DFT results

Al(CO3)(OH) (Cc, no. 9) by HSE -> formation energy -1.93 eV per atom
LaI3 (P6_3/m, no. 176) by GGA-PBEsol -> formation energy -1.54 eV per atom; vs experimental value: LaI3 (Cmcm): formation enthalpy -166.9 kcal/mol
TiCl3 (P-1) by r2SCAN+rVV10 -> formation energy -1.90 eV per atom; vs experimental value: TiCl3 (α, BiI3 type, R-3): formation enthalpy -691 kJ/mol
YGaAl (P-6m2, no. 187) by r²SCAN -> formation energy -0.66 eV per atom